Q: What does r2SCAN give for CdZnS₂ (P4̄m2, #115)?
A: The energy relative to the P63mc structure is -16.33 meV/atom.

Q: What does HSE06 give for SiC (P6₃/mmc, #194) (remark: doubtful: it includes the strain energy of another functional's geometry)?
A: The energy relative to the P63mc structure is 837.6 meV/atom.